We ran r2SCAN on a (101)-oriented surface of tetragonal InP3N6 in I-42d and found that its surface energy per unit area is 1.88 J m⁻².

When a (0001)-oriented surface of rhombohedral SrCaBiTaO6 in R3 is calculated with r2SCAN (remark: may be polar), the surface energy per unit area is 0.97 J m⁻².